First-principles data

Compound  Symmetry  Functional  Result
CrSe3Ti  P2_1/m, monoclinic  r²SCAN  mean Bader charge (Cr) 1.22 e; mean Bader charge (Ti) 1.60 e; mean Bader charge (Se) -0.94 e
CdGa2Se2Te2  C2, monoclinic  r²SCAN+rVV10  mean Bader charge (Cd) 0.69 e; mean Bader charge (Ga) 0.88 e; mean Bader charge (Te) -0.47 e; mean Bader charge (Se) -0.75 e
Y7Ni2Zn  P4/mbm  r²SCAN  mean Bader charge (Y) 0.95 e; mean Bader charge (Ni) -2.32 e; mean Bader charge (Zn) -1.99 e
Cl8H2PuSr  C2/m, monoclinic  r²SCAN+rVV10  mean Bader charge (Sr) 1.64 e; mean Bader charge (Pu) 2.26 e; mean Bader charge (H) 0.40 e; mean Bader charge (Cl) -0.59 e
Au2In3PdY3  P-62m, hexagonal  r²SCAN  mean Bader charge (Y) 1.73 e; mean Bader charge (Pd) -1.21 e; mean Bader charge (Au) -1.80 e; mean Bader charge (In) -0.13 e
MnTe6Ti3  R-3, rhombohedral  r²SCAN  mean Bader charge (Mn) 0.96 e; mean Bader charge (Ti) 1.46 e; mean Bader charge (Te) -0.89 e
Heusler AlCu2Hf  Fm-3m, cubic  r²SCAN  mean Bader charge (Cu) -1.24 e; mean Bader charge (Hf) 1.48 e; mean Bader charge (Al) 1.00 e
Co3N  P6322  r²SCAN  mean Bader charge (Co) 0.43 e; mean Bader charge (N) -1.29 e
Al12Pt7Sc2  P-6, hexagonal  r²SCAN  mean Bader charge (Sc) 1.69 e; mean Bader charge (Pt) -3.78 e; mean Bader charge (Al) 1.92 e
Ba3Mn2ScO9  P-3m1  r²SCAN+U  mean Bader charge (Ba) 1.57 e; mean Bader charge (Mn) 1.99 e; mean Bader charge (Sc) 2.07 e; mean Bader charge (O) -1.20 e
As3La2Pd4Zn  P-4m2, tetragonal  r²SCAN  mean Bader charge (La) 1.63 e; mean Bader charge (Pd) -0.52 e; mean Bader charge (Zn) 0.26 e; mean Bader charge (As) -0.48 e
NbTa5Te12  C2/m, monoclinic  r²SCAN+rVV10  mean Bader charge (Ta) 1.32 e; mean Bader charge (Nb) 1.21 e; mean Bader charge (Te) -0.65 e
Bi10Mo3O24  C2, monoclinic  r²SCAN  mean Bader charge (Bi) 1.98 e; mean Bader charge (Mo) 2.71 e; mean Bader charge (O) -1.16 e
MnRu2Ta  P4/mmm, tetragonal  r²SCAN  mean Bader charge (Ta) 1.35 e; mean Bader charge (Mn) 0.69 e; mean Bader charge (Ru) -1.02 e
C6H4N10S2Zn  C2/c, monoclinic  r²SCAN+rVV10  mean Bader charge (Zn) 1.33 e; mean Bader charge (C) 0.89 e; mean Bader charge (N) -0.81 e; mean Bader charge (H) 0.21 e; mean Bader charge (S) 0.25 e
C6H9Cl3O  P2_1/c, monoclinic  r²SCAN+rVV10  mean Bader charge (C) 0.22 e; mean Bader charge (H) 0.05 e; mean Bader charge (O) -1.23 e; mean Bader charge (Cl) -0.19 e
Bi2CsPbTl  I-4m2, tetragonal  r²SCAN+rVV10  mean Bader charge (Cs) 0.71 e; mean Bader charge (Tl) -0.01 e; mean Bader charge (Pb) 0.15 e; mean Bader charge (Bi) -0.42 e
Bi2NiO8U  Cmmm, orthorhombic  r²SCAN+U  mean Bader charge (Bi) 2.27 e; mean Bader charge (Ni) 1.40 e; mean Bader charge (U) 3.02 e; mean Bader charge (O) -1.12 e
V4PtGa  Cmc21  r²SCAN  mean Bader charge (V) 0.48 e; mean Bader charge (Pt) -1.54 e; mean Bader charge (Ga) -0.37 e
ScY2Zr  Amm2, orthorhombic  r²SCAN  mean Bader charge (Y) 0.90 e; mean Bader charge (Sc) 0.26 e; mean Bader charge (Zr) -2.06 e
CsLuRb2Te3  C2/m, monoclinic  r²SCAN+rVV10  mean Bader charge (Cs) 0.77 e; mean Bader charge (Rb) 0.80 e; mean Bader charge (Lu) 1.72 e; mean Bader charge (Te) -1.36 e
Y2Ni3Al5  Cmc21  r²SCAN  mean Bader charge (Y) 1.55 e; mean Bader charge (Ni) -2.63 e; mean Bader charge (Al) 0.96 e
C16H20FNO2  P1, triclinic  r²SCAN+rVV10  mean Bader charge (C) 0.22 e; mean Bader charge (H) 0.05 e; mean Bader charge (O) -1.21 e; mean Bader charge (N) -1.27 e; mean Bader charge (F) -0.67 e
Cs5HI4  I4, tetragonal  r²SCAN+rVV10  mean Bader charge (Cs) 0.81 e; mean Bader charge (H) -0.78 e; mean Bader charge (I) -0.81 e